Calculated properties

Task: estimate the PBEsol ΔSCF on r2SCAN+rVV10 geometries result for a P atom (in Cl2P; bonded to 2 Cl, and to Ge of the surface) of reacted PCl3 (split into Cl2P (on Ge) and Cl (on Ge)) on clean Ge(100)-p(2×2) surface with asymmetric dimers (coverage = 0.78/nm2) (remark: not checked against measurements; other products may be lower; less sure, as electrons probably drifted into a level that the hole pulls down).
Answer: XPS chemical shift of P 2p3/2 vs. P bonded to 3 Cl in PCl3(g) -3.75 eV

Q: What does r2SCAN ΔSCF on r2SCAN+rVV10 geometries give for a P atom (in C4H10O3P; bonded to 3 O and C) of reacted BuPO3H2 (split into C4H10O3P (on Hf) and H (on O)) on amorphous HfO2 with 6.7 OH groups/nm² (coverage = 0.42/nm2) (remark: not checked against measurements; one small patch, and a learned potential made the glass; other products may be lower)?
A: The core-level P 2p3/2 binding-energy shift (relative to P bonded to 3 O and C in gaseous BuPO3H2) is -1.73 eV, the initial-state part of the P 2p3/2 shift (relative to P bonded to 3 O and C in gaseous BuPO3H2) is -0.47 eV and the final-state (screening) part of the P 2p3/2 shift (relative to P bonded to 3 O and C in gaseous BuPO3H2) is -1.26 eV.